compound	symmetry	method	result
AgScCl4	C2/m, monoclinic	r2SCAN+rVV10	energy above the ground-state hull 39 meV per atom; cohesive energy per atom 3.96 eV/atom; ρ_calc 3.37 g/cm3
BaCuTiS3	Cmcm, orthorhombic	r²SCAN	C44 28.4 GPa; C55 42.6 GPa; C66 50.3 GPa
Hf2GaSi	P21/m, monoclinic	r²SCAN	nearest-neighbour Ga–Si distance 2.48 Å; nearest-neighbour Hf–Si distance 2.71 Å
YIrGa3	P21/m, monoclinic	r²SCAN	real relative permittivity (n² − k²) at 633 nm -0.03; imaginary part of the dielectric function at 633 nm 17
TlEuW2O8	C2/c, monoclinic	HSE	calculated direct band gap 2.70 eV
La3Pd7Ga2	I4/mmm	r²SCAN	La 5d PDOS at EF (states/eV/La atom) 0.61; La 4f PDOS at EF (states/eV/La atom) 0.048; Pd 4d PDOS at EF (states/eV/Pd atom) 0.18; Ga 4s PDOS at EF (states/eV/Ga atom) 0.040; Ga 4p PDOS at EF (states/eV/Ga atom) 0.42
CaPdAl5	P4/mmm, tetragonal	r²SCAN	hyperbolic bandwidth 0.00 eV; average interband contribution to Im(ε) in the 800–2500 nm range 25
C7H7N13O7	P-1, triclinic	r2SCAN+rVV10 shifted to the HSE06 gap	direct absorption onset at α = 1 μm⁻¹ 3.34 eV; calculated absorption onset energy minus bandgap 0.02 eV; direct absorption onset at α = 10 μm⁻¹ 3.41 eV; direct optical absorption coefficient α at λ = 589 nm 0.00 per μm; η_max of an ideal 0.5 μm thick solar cell (direct transitions only) 2.0 %